Calculated properties

Q: What does B3LYP-D4/C-PCM with no outer waters give for [Rh(NO$_{3}$)(H$_{2}$O)$_{5}$]²⁺(aq) (octahedral, singlet, ligand bound by 1 O; ligand, in any protonation state: nitrate)?
A: The bond distance d(O–H) for the H with the most positive atomic charge is 0.976 Å, the ZPE is 384.1 kJ mol⁻¹ and the coordination number of Rh is 6.